Simulation summary

Crystal	Case	Theory	Remark	Isotropic hyperfine coupling constant of ¹⁷⁷Hf [MHz]	¹⁷⁷Hf anisotropic hyperfine parameter b (A∥ = a + 2b) [MHz]
m-hafnium oxide	(N_O–Nb_Hf) defect complex, charge +1, spin 1/2, on the O site with 3 Hf at a mean 2.08 Å, about C1 symmetry, nucleus: Hf with 6 O at 2.04 to 2.24 Å and 1 N at 2.17 Å, 2.17 Å from the atom with the most spin	DFT-HSE06	hardly checked against measurements for such a metal; this charge is never the stable one; the isotropic part lacks core polarization	-18.0	1.11